{"compound": "gas-phase DEA process e⁻ + As(NH2) → As + NH2⁻", "method": "CCSD(T)//ωB97X-D3(BJ)", "remark": "not checked against measurements; a ground state's spin is unsure", "minimum energy thermochemically required for the reaction at 0 K [eV]": 1.77}
{"compound": "clean TiN(100)", "system": "reaction InMe3 → InMe2* + Me* (InMe3 = trimethylindium), 1.16 nm² supercell", "method": "r²SCAN+rVV10", "remark": "a structure isn't fully relaxed", "dTS(In–C) of the bond cleaved in the reaction [Å]": 2.92, "lower bound on the magnitude of the imaginary vibrational frequency at the transition state [cm⁻¹]": 74, "zero-point correction to the activation energy measured from the separated reactants [eV]": 0.00}
{"compound": "bare a-InGaZnO4", "system": "C atom (bonded to 3 H and C; 0.2 Å above the adsorbate-free surface's top heavy atom; one of 2 alike) of intact adsorbed InEt3, adsorbate coverage of 0.86 per nm²", "method": "r²SCAN ΔSCF on r²SCAN+rVV10 geometries", "remark": "its lab check passed, but had no case like this; one small patch, and a learned potential made the glass; at best metastable, as a reacted form is lower", "C 1s XPS binding energy referred to the vacuum level of the surface before adsorption and calibrated to a single measured peak [eV]": 290.15}
{"compound": "a-In-Zn-O (cation ratio In:Zn = 1:1)", "system": "O atom (bonded to 2 In and 2 Zn; 3.27 Å from the defect) (the higher in shift of 2 such) at an O vacancy holding one H (charge +1; as H on metal; the missing O was bonded to 3 In and 1 Zn; nearest metals In at 2.0 Å, In at 2.3 Å, In at 2.5 Å, Zn at 2.6 Å and Zn at 2.6 Å)", "method": "r²SCAN", "remark": "not checked against measurements; a learned potential made the glass; without the cell's charged background, about 0.2 eV higher per unit of positive charge; with the core hole its sign may differ", "O 1s XPS binding energy shift (initial-state approximation) referenced to the mean of all O sites in the defect-free film [eV]": 0.24, "initial-state ΔBE(O 1s) vs. the same atom without the defect [eV]": -0.29}
{"compound": "isolated neutral He–Ti atom pair", "system": "lowest-energy state found, zero impact parameter, as a function of c.m. collision energy", "method": "scalar-relativistic Hartree-Fock", "remark": "not checked against measurements", "minimum internuclear distance at a collision energy of 1000 eV [Å]": 0.2104, "minimum internuclear distance at a collision energy of 3000 eV [Å]": 0.1082}
{"compound": "Mo(CH2CHCH2)4* + O* -> Mo(CH2CHCH2)3(CH2CHCH)* + OH* on Mo (110)", "method": "RPBE//rev-vdW-DF2", "transition-state energy relative to the separately adsorbed reactants [eV]": 1.51}
{"compound": "gas-phase reaction P(OEt)3 + NH3 → P(NH2)(OEt)2 + EtOH", "method": "PBE0-D3(BJ)", "remark": "not checked against measurements; the barrier from the reactants' complex may be much higher", "apparent enthalpy barrier of the single step at 298 K, relative to infinitely separated reactants [kJ mol⁻¹]": 196.1, "activation entropy at 298 K and 1 bar for a single step, relative to separated reactants [J/(mol K)]": -163}
{"compound": "gaseous InCl2(AsH3)", "system": "name: (arsine)dichloroindium", "method": "ωB97M-V without VV10//ωB97X-D3(BJ)", "remark": "not checked against measurements", "mean electronic polarisability at zero frequency [Å^3]": 16.0}
{"compound": "interstitial O at the coincidence interface of NiAl(110) with two sheets of graphene", "system": "1 solute per 1.04 nm², 9:20 surface-cell coincidence, twist 30°, graphene strain 0.8% and -1.2%", "method": "RPBE+D4", "remark": "not checked against measurements; an idealized interface, with no sites tried inside the graphene", "most negative segregation energy from an interstitial site in bulk NiAl (negative if segregation is favoured) [eV]": -2.66}
{"compound": "gaseous CaBr2⁺", "system": "doublet, cation of: calcium dibromide", "method": "ωB97X-D3(BJ)", "Hirshfeld charge q(Ca) [e]": 1.09, "per-atom Br Hirshfeld charge [e]": -0.04, "Hirshfeld spin population on the Ca atom": 0.01, "spin population (Hirshfeld) of each bromine atom": 0.49}
{"compound": "a free-standing (-111) film of 5 cation layers cut from monoclinic (P21/c) HfO2", "system": "at -1.5% biaxial strain, bare", "method": "r²SCAN+rVV10", "remark": "the same calculation in HSE06 missed its lab check; the k-mesh can miss a band edge", "ionization energy from the bulk VBM averaged over both surfaces [eV]": 7.44}
{"compound": "CsCl-type ScAl(110) + 1 adsorbed N atom per cell", "system": "in-plane cell area 128 Å²", "method": "LAK + Boltzmann transport", "remark": "the same calculation in r2SCAN missed its lab check on pure metals; the bare face reconstructs in this cell", "fraction of drift momentum lost in surface scattering, 1 - p (0 if specular)": 0.175, "surface-scattering contribution to the resistivity–thickness product per surface, thick-film limit, averaged over current directions [μΩ cm nm]": 6.72, "Δρ·d per surface, thick-film limit, I ∥ [001] [μΩ cm nm]": 7.47, "Δρ·d per surface, thick-film limit, I ∥ [1-10] [μΩ cm nm]": 5.98, "cross section for diffuse scattering per defect [Å²]": 17.4, "Δ(ρt)/nd with nd in nm⁻² (clean surface as reference) [μΩ cm nm]": 6.71}
{"compound": "beta-Si3N4", "system": "P_Si–H_i, μ_tot(q = +1) = 1 μB, μ_tot(q = 0) = 0 μB", "method": "HISS", "remark": "it has rearranged away from the named sites; one charge is never the lowest (negative U); such barriers missed their lab check, and real ones can be far lower", "Marcus barrier for electron capture in charge state +1 [eV]": 2.13, "classical hole-capture energy barrier from the crossing of the configuration-coordinate curves, initial charge 0 [eV]": 0.11, "Marcus barrier height for hole trapping at the defect with charge 0 [eV]": 0.03}
{"compound": "amorphous SiO2 with 4.1 OH per nm²", "system": "reaction OH* + MeSH → SMe* + H2O (MeSH = methanethiol), 1.45 nm² cell, gas at 10 Pa", "method": "transition-state theory on r²SCAN+rVV10", "remark": "this method missed its lab check on sticking probabilities; one patch of a glass that a learned potential made; the adsorbed and transition states count from slightly different forms of the surface; the reference surface relaxed to a lower form; the slab has a lower form", "Arrhenius activation energy for reaction from the adsorbed state (250 °C) [eV]": 1.66, "log10(ν / s⁻¹) of the reaction out of the adsorbed state at 250 °C": 10.8, "log10 of the rate constant from the adsorbed state in s⁻¹ at 250 °C": -5.2}
{"compound": "gas-phase reaction tmeda → CH3N(CH3)CH2CH2 + N(CH3)2", "system": "tmeda: tetramethylethylenediamine", "method": "a collision-limit estimate on ωB97M-V//PBE0-D3(BJ) with Lindemann falloff", "remark": "not checked against measurements", "common logarithm of an upper bound to k in s⁻¹ at 300 °C, N2 bath gas at 100 Pa": -7.9}
{"compound": "the aqueous cleavage of the Si-C bond of Si(OH)3-CH2CH2SiH3 (a cluster model of SiC or SiCO) by HF", "system": "3 further explicit waters, etchant at 1 mol/L, associative path", "method": "PBE0-D3(BJ)/SMD//B3LYP-D4", "remark": "this method missed its lab check", "Gibbs energy of activation at 25 °C taken as the largest increase from the reactants or any preceding minimum [kJ mol⁻¹]": 162.9, "log10 of the reaction rate per bond in 1/s from the Eyring equation at 25 °C with 1 M etchant": -15.8}
{"compound": "W(110) with 25% of its top-layer atoms replaced by Co", "method": "RPBE", "remark": "the added element's arrangement is assumed", "vacuum work function [eV]": 4.51}
{"compound": "an extra Al atom in amorphous Si2N2O", "system": "charge +1, Fermi level at mid-gap, mean over cells' lowest sites", "method": "r²SCAN", "remark": "not checked against measurements; a learned potential made the glass; the guest binds to a flaw of the glass in some cells; the glass settled further in some cells", "solution energy relative to bulk Al [eV]": -0.09, "formation energy with μ_Al set to the energy of an isolated Al atom [eV]": -3.68}
{"compound": "amorphous Al2O3 sandwiched between two Ru(0001) electrodes", "system": "O atom (bonded to 1 Al at 1.75 Å and 3 Ru at 2.07 to 2.23 Å; 1.5 Å outside the electrode's outer plane) in a stack", "method": "r²SCAN", "remark": "one small model of the interface; the stack has a lower, rebuilt form", "Bader charge on O in the ground state [e]": -1.32}
{"compound": "a-In-Zn-O (cation ratio In:Zn = 1:2)", "system": "metal atom (of those within 4 Å) whose 1s level changes most at interstitial H (charge +1)", "method": "HSE06 ΔSCF on r²SCAN geometries", "remark": "not checked against measurements; a learned potential made the glass; without the cell's charged background, about 0.2 eV higher per unit of positive charge", "site-averaged In 3d CLS (4 In sites, site BE minus mean In BE in the defect-free film) [eV]": 0.21, "lower end of the range of In 3d binding-energy shifts ΔEb at 4 In sites (zero at the In mean of the film without defects) [eV]": -0.02, "shift in In 3d core-electron binding energy (ΔCEBE) from the In average of the film without defects, maximum of 4 indium sites [eV]": 0.48}
{"compound": "(110) face of germanium capped with hydrogen atoms", "system": "reaction Si2H6(g) + H* → SiH3* + SiH4(g) (exchange with a surface group; the molecule's Si atom gives one of its own H atoms to the leaving group, and takes the surface's) at a surface Ge atom, 1.36 nm² surface cell", "method": "r²SCAN+rVV10", "bond distance of the new Si-Ge bond in the product state [Å]": 2.39, "bond distance of the new Si-H bond in the product state [Å]": 1.48}
{"compound": "unimolecular decomposition of BCl2(O2CH)(g) to BCl(O2CH)(g) and Cl(g)", "method": "B2GP-PLYP-D3(BJ)//ωB97X-D3(BJ)", "remark": "not checked against measurements", "bond cleavage energy at 0 K [eV]": 4.38}
{"compound": "LuNi", "space_group": "Pnma", "system": "r2SCAN structure, axes b < c < a", "method": "r²SCAN + SOC", "ballistic-limit conductance per cross-sectional area, current crossing the (111) plane [×10¹⁵ S/m²]": 0.551}
{"compound": "gas-phase dissociation MoCp(CO)2(NO) → MoCp(CO)2 + NO", "method": "B2GP-PLYP-D3(BJ)//ωB97X-D3(BJ)", "remark": "not checked against measurements", "bond cleavage energy at 0 K [eV]": 4.01}
{"compound": "isolated slab of 6 cation layers cleaved from bulk rutile GeO2 (P42/mnm) along the (001) plane", "system": "uncovered surfaces", "method": "r²SCAN+rVV10", "remark": "not checked against measurements", "σ_surf along the 4.40 Å cell vector (tension-positive convention) [N/m]": 4.65, "surface stress f⊥ (perpendicular to the 4.40 Å cell edge, positive for tension) [N/m]": 4.64, "absolute value of the shear surface stress τxy with x parallel to the 4.40 Å lattice vector [N/m]": 0.00}
{"compound": "non-crystalline In–Ga–Zn oxide with [In]:[Ga]:[Zn] = 1:1:4", "system": "O atom (bonded to 1 In and 3 Zn; 3.44 Å from the defect) at interstitial H (charge +1; as a hydroxyl; nearest metals Zn at 2.4 Å, Ga at 2.5 Å, Zn at 2.7 Å, Zn at 2.7 Å and Zn at 2.7 Å)", "method": "LAK on r²SCAN geometries", "remark": "such values missed their lab check; a learned potential made the glass; includes a lasting rearrangement of the glass", "C_Q (e²qQ/h) of ¹⁷O [MHz]": 1.99}
{"compound": "aluminum- and cerium-doped Pca2_1 HfO2 with the two dopants on 6.25% and 3.12% of the cation sites respectively and 1.56% of the O sites vacant for charge compensation", "system": "relaxed lattice parameters and positions (zero stress), one Hf29Al2CeO63 SQS, no configurational averaging", "method": "GGA-PBEsol", "remark": "not checked against measurements", "mean optical dielectric constant": 5.15}
{"compound": "wurtzite Al0.67Sc0.33N with Si on 2.08% of the cation sites and C on 2.08% of the anion sites", "system": "stress-free, one quasi-random Al31Sc16SiCN47 cell", "method": "r²SCAN+rVV10", "mass density ρ [g/cc]": 3.392, "effective polar phonon frequency for E ⊥ c [cm⁻¹]": 616, "effective polar phonon frequency along c [cm⁻¹]": 486}
{"compound": "gas-phase reaction TaCl4 → TaCl3 + Cl", "method": "CCSD(T)//PBE0-D3(BJ)", "remark": "a ground state's spin is unsure", "molar enthalpy of reaction at 298 K [kJ mol⁻¹]": 409.5}
{"compound": "cluster of 2 Sb atoms on a MoS2 monolayer", "system": "adsorption only, no surface reaction", "method": "HSE06+D3(BJ)//r²SCAN+rVV10", "remark": "the same calculation in r2SCAN+rVV10 missed its lab check", "energy of the heaped or upright form less the flat-lying form [eV]": 0.15}
{"compound": "non-crystalline In–Ga–Zn oxide with [In]:[Ga]:[Zn] = 2:1:2", "system": "Zn atom (bonded to 5 O; to 4 O without the defect; 2.70 Å from the defect) at interstitial H (charge -1; as a hydroxyl; nearest metals Ga at 2.3 Å, In at 2.4 Å, In at 2.6 Å, Zn at 2.7 Å and In at 2.9 Å)", "method": "LAK on r²SCAN geometries", "remark": "such values missed their lab check; a learned potential made the glass; metals trap two of the electrons, and in HSE06 such forms are almost never as stable as charge +1; the sign means little, as η is near 1", "C_Q (e²qQ/h) of ⁶⁷Zn [MHz]": 17.0}
{"compound": "reactant complex of the gas-phase ligand exchange Al(CH3CH(CH3)O)(CH3)2 + AlCl3 → Al(CH3)2Cl + Al(CH3CH(CH3)O)Cl2", "system": "total electron spin 0", "method": "ωB97X-D3(BJ)", "separation of the aluminum and oxygen atoms between which the reaction forms a bond [Å]": 3.75, "Mayer bond order of the new Al–O bond made by the reaction": 0.00}